First-principles data

Compound; Space group; System; Functional; Remark; Result; experimental value
TaWGe2Si2; No. 12; under 2.5 GPa; AM05; -; electronic density of states near the Fermi level (within about 0.2 eV) 0.234 states/eV per atom; -
Sc2Bi2Sb2Te9; No. 8; -; rev-vdW-DF2; -; mean atomic volume 33 Å3/atom; -
Pd3In2; No. 164; -; r²SCAN; without LO-TO splitting; top zone-centre optical mode 187 cm^-1; -
VSe; No. 194; (10-10) in-plane biaxial strain of +1.2%; r²SCAN; not the ground state; "c-axis lattice parameter 6.273 Å; density 5.519 g/cm3; average distance from each atom to its closest neighbor 2.684 Å; shortest bond length from Se to its first coordination sphere 2.684 Å; maximum distance from Se to its first-shell neighbors 2.699 Å; ε_⊥ (normal to the (10-10) plane) -0.936 %"; unstrained VSe (NiAs type, P63/mmc): a = 3.66, c = 5.95 Å (298 K)
C20H16Br2; No. 2; (001) in-plane biaxial strain of +1.6%; rVV10; doubtful; electron effective mass m* 1.69 m_e; -
FeRhPdMn; No. 119; -; PET-OMat-S (machine-learned potential); doubtful: it relaxed to a cell whose proportions differ from the given one's by over 8%; "elastic tensor component C44 90.07 GPa; Hill-averaged Poisson ratio 0.363; polycrystalline P-wave velocity 4.644 km s⁻¹; S-wave velocity of the polycrystalline material 2.151 km s⁻¹; θ_D from the mean sound velocity 297.4 K"; -
TaW2Mo3; No. 139; -; HSE06; -; mean atomic volume 16 Å3/atom; -
MnCr6Ga6; Immm; -; r²SCAN; -; formation enthalpy 0.1 eV per atom; -
Ag8Ni; No. 139; (001) in-plane biaxial strain of +1.5%; MVS; -; computed E_g 0.0 eV; -
NiAgPd2In2; No. 156; constrained to the NiAgCu2In2 lattice; LDA; -; electronic density of states near the Fermi level (within about 0.2 eV) 0.426 states/eV per atom; -
Pt3Te2; R32; +1.5% biaxial strain in the (11-20) plane; N12-SX; -; computed E_g 0.0 eV; -
TaPt2Ni; No. 139; -; r²SCAN; -; formation enthalpy -0.7 eV per atom; -
FePd3Ni4; I4/mmm; -; r²SCAN; -; "polycrystalline P-wave velocity 5.520 km s⁻¹; S-wave velocity of the polycrystalline material 2.886 km s⁻¹; θ_D from the mean sound velocity 414.3 K"; -
In2CS; No. 122; [110] axis strained uniaxially by +1.5%; HSE06; -; computed E_g 1.5 eV; -
ZnIn4P4Se; No. 160; -; r²SCAN; -; mean atomic volume 25 Å3/atom; -
TaPt2S3Se3; P3m1; -; optB88-vdW; -; computed E_g 0.0 eV; -
KTlCdSiS4; I222; -; PET-OMat-S+D3(BJ) (machine-learned potential); -; mean atomic volume 24 Å3/atom; -
NaAcPb2S4; No. 22; -; HSE06; -; mean atomic volume 27 Å3/atom; -
Rh6IrPt; No. 123; -; LDA; doubtful: it includes the strain energy of another functional's geometry; formation enthalpy 0.0 eV per atom; -
NbRu2Al; No. 123; (100) in-plane biaxial strain of -0.5%; MACE-MPA-0 (machine-learned potential); -; "energy relative to the unstrained structure 1.095 meV per atom; avg. in-plane stress (+ = tension) -2.349 GPa"; -
SrNbSe3; Pm-3m; -; r²SCAN; -; computed E_g 0.0 eV; -
Li2MgCdSb2; P-4m2; -; rMGGAC; doubtful; electron effective mass m* 0.30 m_e; -
Hf2N2Se; No. 71; -; HSE06; -; "photon energy at which the absorption coefficient reaches 10 μm⁻¹ 4.056 eV; 589 nm reflectivity 21.32 %; n(589 nm) 2.715; Im(ñ) at 589 nm 0.000; Im(ñ) at 193 nm 1.703"; -
HgGa4As4Se; R3m; +3.6% uniaxial strain along [1-100]; PET-MAD-S 1.6+D3(BJ) (machine-learned potential); -; "energy relative to the unstrained structure 8.213 meV per atom; applied uniaxial stress (σ > 0 for tension) 3.136 GPa"; -
TiAl8; I4/mmm; -; PET-OMat-S (machine-learned potential); -; lowest zone-centre optic mode frequency (negative when imaginary) 131.0 cm^-1; -
Cd3MgS2Se2; No. 65; -; r²SCAN; -; "unit cell dimension a 7.849 Å; b-axis lattice constant 11.03 Å; c-axis lattice parameter 3.911 Å; density 5.726 g/cm3; average distance from each atom to its closest neighbor 2.734 Å; shortest bond length from Mg to its first coordination sphere 2.698 Å"; -
Ni4SnSiO8; No. 216; noncollinear tetrahedral spin configuration; LDA; -; net magnetic moment μ 0.0 Bohr magnetons per atom; -
Ti2Rh; No. 139; [001] axis strained uniaxially by +1.5%; revTPSS; -; computed E_g 0.0 eV; unstrained Ti2Rh (phase not stated): band gap 0 eV (a metal, no gap)
Na2MgH4; No. 139; -; LDA; -; electron effective mass m* 0.56 m_e; -
Sc5Pt4Mg; No. 123; -; MACE-MPA-0 (machine-learned potential); -; formation enthalpy -1.0 eV per atom; -
Ir3Ni2; No. 139; -; PET-OMat-S (machine-learned potential); -; formation enthalpy 0.0 eV per atom; -
Zr3Ga4; Immm; -; PET-OMat-S (machine-learned potential); -; formation enthalpy -0.6 eV per atom; -